Calculated properties

a-HfO₂ (6.7 OH/nm²), RuO4 adsorbed, 1.19 nm² surface unit cell
functional: transition-state theory on HSE06-D3(BJ)//r2SCAN+rVV10
remark: not checked against measurements; a structure isn't fully relaxed; one patch of a glass that a learned potential made
Arrhenius activation energy of molecular desorption (250 °C): 0.65 eV
log10 of the rate constant of molecular desorption in s⁻¹ (150 °C): 8.1
log10 of the rate constant of molecular desorption in s⁻¹ (250 °C): 9.6
log10 of the rate constant of molecular desorption in s⁻¹ (350 °C): 10.6
log10 of the rate constant of molecular desorption in s⁻¹ (450 °C): 11.2

Cu(111) (clean surface), bis(ethylcyclopentadienyl)ruthenium adsorbed on a full inhibitor layer of 2,2,6,6-tetramethyl-3,5-heptanedione (enol) (bound by Hthd → C11H19O2* + ½ H2; 1.3 per nm²), less one molecule per cell,, 1.48 nm² surface unit cell
functional: transition-state theory on optB88-vdW//r2SCAN+rVV10
remark: not checked against measurements; the inhibitors move aside, over an unknown barrier; with estimated vibrations
Arrhenius activation energy of molecular desorption (250 °C): 1.21 eV
log10 of the rate constant of molecular desorption in s⁻¹ (150 °C): 3.8
log10 of the rate constant of molecular desorption in s⁻¹ (250 °C): 6.6
log10 of the rate constant of molecular desorption in s⁻¹ (350 °C): 8.5

bare W(110), tetrakis(ethylmethylamido)hafnium adsorbed on a full inhibitor layer of aniline (bound by aniline → C6H6N* + ½ H2; 2.0 per nm²), less one molecule per cell,, 1.48 nm² cell
functional: transition-state theory on r2SCAN+rVV10
remark: not checked against measurements; with estimated vibrations
Arrhenius activation energy of molecular desorption (250 °C): 2.19 eV
log10 of the prefactor of molecular desorption in s⁻¹ (250 °C): 24.1
log10 of the rate constant of molecular desorption in s⁻¹ (150 °C): -1.9
log10 of the rate constant of molecular desorption in s⁻¹ (250 °C): 3.1
log10 of the rate constant of molecular desorption in s⁻¹ (350 °C): 6.4

SiO₂ (amorphous, 4.1 surface F per nm²), HfCl4 adsorbed, 1.45 nm² surface unit cell
functional: transition-state theory on optB88-vdW//r2SCAN+rVV10
remark: not checked against measurements; one patch of a glass that a learned potential made; the slab has a lower form
Arrhenius activation energy of molecular desorption (250 °C): 0.60 eV
log10 of the rate constant of molecular desorption in s⁻¹ (150 °C): 9.2
log10 of the rate constant of molecular desorption in s⁻¹ (250 °C): 10.6
log10 of the rate constant of molecular desorption in s⁻¹ (350 °C): 11.5
log10 of the rate constant of molecular desorption in s⁻¹ (450 °C): 12.1